| Crystal | Functional | Shortest bond from adsorbate Br to surface Mo [Å] | Br-H bond length within the adsorbate [Å] |
|---|---|---|---|
| adsorbed HBr on Mo(321) | rev-vdW-DF2 | 2.74 | 1.50 |